First-principles data

compound, space group, system, functional, result
RuScBa2O6, "R-3m, #166", on the lattice of Ba2LaRuO6, DFT-PBEsol, mean distance to the nearest neighbour 2.239 Å; mean distance from the Sc site to its 6 nearest neighbours 2.228 Å
ReMoS4, -, "2D sheet, -0.8% biaxial strain in its plane", DFT-PBE, mean distance to the nearest neighbour 2.394 Å; height between the outermost atoms 3.303 Å; shortest distance from Re to its first shell of neighbours 2.378 Å; longest distance from Re to its first shell of neighbours 2.412 Å
Zn3Pt3Ge2, "Pm, #6", "-2.4% biaxial strain in the (001) plane, other dimensions held", DFT-PBEsol, mean distance to the nearest neighbour 2.508 Å; shortest distance from Ge to its first shell of neighbours 2.484 Å; longest distance from Ge to its first shell of neighbours 2.647 Å
TiMoN2, P-3m1, on the lattice of ZrMoN2, DFT-PBE, mean distance to the nearest neighbour 2.239 Å; mean distance from the Ti site to its 6 nearest neighbours 2.228 Å
HfZr2SiO8, P2/m, on the lattice of HfZr2TiO8, DFT-PBEsol, mean distance to the nearest neighbour 2.092 Å; mean distance from the Si site to its 8 nearest neighbours 2.072 Å
CuPbH4, "P4/mmm, #123", on the lattice of PbCdH4, DFT-PBE, mean distance to the nearest neighbour 1.402 Å; mean distance from the Cu site to its 8 nearest neighbours 1.931 Å
TiVCN, "P4/mmm, #123", +3.6% shear strain between [001] and [110], DFT (LDA), mean distance to the nearest neighbour 2.053 Å; shortest distance from Ti to its first shell of neighbours 2.053 Å; longest distance from Ti to its first shell of neighbours 2.082 Å
Ni3CoSi8, "C2/m, #12", +2.4% shear strain between [010] and [100], DFT-PBE, mean distance to the nearest neighbour 2.322 Å; shortest distance from Ni to its first shell of neighbours 2.327 Å; longest distance from Ni to its first shell of neighbours 2.367 Å
Au2FeSiS4, -, 2D sheet, DFT-PBE, mean distance to the nearest neighbour 2.237 Å; height between the outermost atoms 4.905 Å; lattice constant a 6.297 Å; lattice constant b 7.495 Å; mean distance from the Fe site to its 6 nearest neighbours 2.544 Å
ZrHf, "P-6m2, #187", "+2% biaxial strain in the (0001) plane, other dimensions held", DFT-PBEsol, mean distance to the nearest neighbour 3.145 Å; shortest distance from Zr to its first shell of neighbours 3.145 Å; longest distance from Zr to its first shell of neighbours 3.232 Å
SnCdO3, "C2/m, #12", "-2.4% biaxial strain in the (100) plane, other dimensions held", DFT-PBEsol, mean distance to the nearest neighbour 2.044 Å; shortest distance from O to its first shell of neighbours 1.978 Å; longest distance from O to its first shell of neighbours 2.339 Å
InSc5N6, "P2/m, #10", "+2% uniaxial strain along [010], other dimensions held", DFT-PBE, mean distance to the nearest neighbour 2.253 Å; shortest distance from N to its first shell of neighbours 2.214 Å; longest distance from N to its first shell of neighbours 2.345 Å
SnMoS4, Cm, "-4.5% biaxial strain in the (100) plane, other dimensions held", PBE+D3(BJ), mean distance to the nearest neighbour 2.421 Å; shortest distance from S to its first shell of neighbours 2.376 Å; longest distance from S to its first shell of neighbours 2.572 Å
GaCdPtLi, "F-43m, #216", -, DFT-PBEsol, mean distance to the nearest neighbour 2.717 Å; lattice constant a 6.275 Å; mean distance from the Cd site to its 8 nearest neighbours 2.717 Å
SnGeSi2O8, "Pm, #6", "+2% biaxial strain in the (001) plane, other dimensions held", DFT-PBEsol, mean distance to the nearest neighbour 1.855 Å; shortest distance from O to its first shell of neighbours 1.800 Å; longest distance from O to its first shell of neighbours 2.121 Å
WO3, Im-3, +1.8% shear strain between [001] and [110], DFT-PBE, mean distance to the nearest neighbour 1.917 Å; shortest distance from O to its first shell of neighbours 1.917 Å; longest distance from O to its first shell of neighbours 1.918 Å
GeBi2Te4, -, "sheet, +0.8% biaxial strain in its plane", DFT-PBEsol, mean distance to the nearest neighbour 3.007 Å; height between the outermost atoms 11.03 Å; shortest distance from Bi to its first shell of neighbours 3.033 Å; longest distance from Bi to its first shell of neighbours 3.227 Å
MoWS4, -, "2D sheet, +0.75% biaxial strain in its plane", DFT (LDA), mean distance to the nearest neighbour 2.389 Å; height between the outermost atoms 3.102 Å; shortest distance from S to its first shell of neighbours 2.387 Å; longest distance from S to its first shell of neighbours 2.393 Å
Cu3Ba2O4Cl2, "I4/mmm, #139", +1.5% shear strain between [001] and [100], DFT (LDA), mean distance to the nearest neighbour 2.254 Å; shortest distance from O to its first shell of neighbours 1.868 Å; longest distance from O to its first shell of neighbours 1.913 Å
Ga4TeSe3, "P3m1, #156", "+2.25% uniaxial strain along [11-20], other dimensions held", rVV10, mean distance to the nearest neighbour 2.529 Å; shortest distance from Te to its first shell of neighbours 2.663 Å; longest distance from Te to its first shell of neighbours 2.671 Å
SnS2, -, "2D sheet, +4% uniaxial strain along a shortest lattice vector", DFT-PBEsol, mean distance to the nearest neighbour 2.542 Å; height between the outermost atoms 2.910 Å; shortest distance from Sn to its first shell of neighbours 2.542 Å; longest distance from Sn to its first shell of neighbours 2.603 Å; transverse strain in the plane -0.991 %
GeInSbTe4, -, sheet, DFT-PBEsol, mean distance to the nearest neighbour 2.916 Å; height between the outermost atoms 10.64 Å; lattice constant a 4.198 Å; mean distance from the In site to its 6 nearest neighbours 2.985 Å
CdPt2Sr2, "Immm, #71", +2.25% shear strain between [100] and [010], DFT (r2SCAN), mean distance to the nearest neighbour 2.919 Å; shortest distance from Pt to its first shell of neighbours 2.712 Å; longest distance from Pt to its first shell of neighbours 2.824 Å
Sn2Mg5O7, "C2/m, #12", on the lattice of Mg5Zn2O7, DFT-PBEsol, mean distance to the nearest neighbour 1.944 Å; mean distance from the Sn site to its 6 nearest neighbours 2.275 Å
GaAuO2, "P4/mmm, #123", on the lattice of AuInO2, PBE+D3(BJ), mean distance to the nearest neighbour 2.159 Å; mean distance from the Ga site to its 4 nearest neighbours 1.990 Å
spinel V2LiO4, -, "+1.5% biaxial strain in the (001) plane, other dimensions held", DFT (r2SCAN), mean distance to the nearest neighbour 1.965 Å; shortest distance from Li to its first shell of neighbours 1.961 Å; longest distance from Li to its first shell of neighbours 1.961 Å
AlScLu2O6, "R-3, #148", +1.5% shear strain between [1-100] and [0001], DFT-PBEsol, mean distance to the nearest neighbour 1.978 Å; shortest distance from O to its first shell of neighbours 1.898 Å; longest distance from O to its first shell of neighbours 2.399 Å
InTe, -, 2D sheet, DFT-PBE, mean distance to the nearest neighbour 2.854 Å; height between the outermost atoms 5.595 Å; lattice constant a 4.383 Å; mean distance from the Te site to its 3 nearest neighbours 2.885 Å
Co4NbTi, "F-43m, #216", "+3.6% biaxial strain in the (111) plane, other dimensions held", DFT-PBEsol, mean distance to the nearest neighbour 2.486 Å; shortest distance from Nb to its first shell of neighbours 2.760 Å; longest distance from Nb to its first shell of neighbours 2.943 Å
Al9NbTaTi, "Fmm2, #42", +3% shear strain between [001] and [010], DFT (r2SCAN), mean distance to the nearest neighbour 2.695 Å; shortest distance from Ta to its first shell of neighbours 2.707 Å; longest distance from Ta to its first shell of neighbours 2.907 Å
beta-BeLi2SiO4, -, "+2.25% uniaxial strain along [010], other dimensions held", DFT-PBEsol, mean distance to the nearest neighbour 1.723 Å; shortest distance from O to its first shell of neighbours 1.642 Å; longest distance from O to its first shell of neighbours 1.678 Å
hexagonal GaN, -, "+2% biaxial strain in the (0001) plane, other dimensions held", DFT-PBEsol, mean distance to the nearest neighbour 1.968 Å; shortest distance from Ga to its first shell of neighbours 1.968 Å; longest distance from Ga to its first shell of neighbours 1.975 Å